First-principles data

compound  space group  method  mean Bader charge (La) [e]  mean Bader charge (Ni) [e]  mean Bader charge (Bi) [e]  mean Bader charge (Sb) [e]
La2Ni4BiSb3  P-4m2, No. 115  r²SCAN  1.53  -0.40  -0.12  -0.45